First-principles data

CrMn₂AlC [P4/mmm] by r²SCAN => Cr 3d partial density of states at the Fermi level per eV per Cr atom 0.86, Mn 3d partial density of states at the Fermi level per eV per Mn atom 0.41, Al 3p partial density of states at the Fermi level per eV per Al atom 0.14, C 2p partial density of states at the Fermi level per eV per C atom 0.081
Pd₂Cu₄Au₃ [C2/m] by r²SCAN => unscreened plasma energy of the conduction electrons 6.67 eV, lowest principal unscreened plasma frequency 6.33 eV, −Re(ε)/Im(ε) at a wavelength of 633 nm 0.58, solar absorptance of an opaque sample 31 %, light transmittance τ_v of a 10 nm layer 31 %, width of the photon-energy range with hyperbolic dispersion 0.00 eV
Gd₂O₂Te (gadolinium oxytelluride) [I4/mmm] by r²SCAN => shear modulus 41.2 GPa, Young's modulus E 106 GPa, Poisson's ratio ν 0.29, mass density 7.95 g cm⁻³, bulk modulus of elasticity 81.2 GPa, universal anisotropy index A^U 1.4
NaLaW₂O₈ (sodium lanthanum double tungstate) [I-4] by r²SCAN => second-order elastic constant C16 14.9 GPa